[DFT (PBE)] corundum-type diindium trioxide (R-3c): E − E(Ia-3) = 29.58 meV per atom